Compound, Space group, Method, Result
PdHfSb, Pnma, DFT-r2SCAN, unscreened Drude plasma frequency ħω_p 2.64 eV; smallest eigenvalue of the unscreened plasma frequency tensor 2.10 eV; lowest plasmon energy 17.77 eV; solar-weighted absorptance of an optically thick sample 50 %; daylight transmission at 10 nm thickness 27 %; energy width ΔE of the hyperbolic window 0.00 eV
V3C, Pmmn, DFT-r2SCAN, unscreened Drude plasma frequency ħω_p 3.33 eV; smallest eigenvalue of the unscreened plasma frequency tensor 2.63 eV; lowest plasmon energy 15.69 eV; solar-weighted absorptance of an optically thick sample 41 %; daylight transmission at 10 nm thickness 16 %; energy width ΔE of the hyperbolic window 0.00 eV
Ga₂SrBa₂, Immm, DFT-r2SCAN, unscreened Drude plasma frequency ħω_p 2.24 eV; smallest eigenvalue of the unscreened plasma frequency tensor 2.14 eV; lowest plasmon energy 9.29 eV; −ε′/ε″ (633 nm) 0.05; solar-weighted absorptance of an optically thick sample 51 %; daylight transmission at 10 nm thickness 37 %
PtMg₇Ge₂, P3m1, DFT-r2SCAN, unscreened Drude plasma frequency ħω_p 3.61 eV; smallest eigenvalue of the unscreened plasma frequency tensor 3.34 eV; lowest plasmon energy 13.32 eV; solar-weighted absorptance of an optically thick sample 51 %; daylight transmission at 10 nm thickness 21 %; energy width ΔE of the hyperbolic window 0.00 eV
Pd₂CuO₄, Fd3̄m, r2SCAN+U, unscreened Drude plasma frequency ħω_p 2.29 eV; lowest plasmon energy 1.05 eV; width of the transparent window on the high-energy side of the plasmon 0.00 eV; solar-weighted absorptance of an optically thick sample 55 %; daylight transmission at 10 nm thickness 28 %; interband ε2 averaged over 800–2500 nm 5.3
Sn₂AsSe, R3̄m, r2SCAN+rVV10, unscreened Drude plasma frequency ħω_p 6.13 eV; smallest eigenvalue of the unscreened plasma frequency tensor 5.88 eV; lowest plasmon energy 1.12 eV; width of the transparent window on the high-energy side of the plasmon 0.02 eV; solar-weighted absorptance of an optically thick sample 35 %; daylight transmission at 10 nm thickness 8 %
SnNi₄Sc, F4̄3m, DFT-r2SCAN, unscreened Drude plasma frequency ħω_p 3.08 eV; lowest plasmon energy 14.64 eV; solar-weighted absorptance of an optically thick sample 41 %; daylight transmission at 10 nm thickness 19 %; interband ε2 averaged over 800–2500 nm 41
Bi₄SnIn₄, I4/m, r2SCAN+rVV10, unscreened Drude plasma frequency ħω_p 6.25 eV; smallest eigenvalue of the unscreened plasma frequency tensor 6.14 eV; lowest plasmon energy 12.73 eV; −ε′/ε″ (633 nm) 1.1; solar-weighted absorptance of an optically thick sample 19 %; daylight transmission at 10 nm thickness 13 %